Calculations on Cs2PdH2 (space group Pnnm) with LDA yield a hole conductivity effective mass (directional harmonic mean) of 1.599 m_0. Calculations on a sheet of β-As2Te3 (space group R-3m) (2 layers) with LDA yield a hole conductivity effective mass (directional harmonic mean) of 0.161 m_0. With vdW-DF, we obtain for the rubidium silver gold selenide RbAgAu2Se2 (space group C2/m) (remark: doubtful: it relaxed to a cell whose proportions differ from the given one's by over 8%) a hole conductivity effective mass (directional harmonic mean) of 0.566 m_0, a Voigt–Reuss–Hill shear modulus of 8.76 GPa, an aggregate Young's modulus Y (VRH) of 22.55 GPa, a highest Γ-point phonon frequency of the simulation cell of 232.7 1/cm, an E_mix (ref. RbAg3Se2 and RbAu3Se2, both P-3m1) of -17.00 meV per atom and a Poisson's ratio from the Hill-averaged bulk and shear moduli of 0.288. With optB88-vdW, we obtain for ordered Ba0.5Sr0.5PdTe (space group Pc) a hole conductivity effective mass (directional harmonic mean) of 0.453 m_0.